Q: What does LAK give for NaCaCuO2 (space group I4mm)?
A: The volume is 14.2 Å³/atom.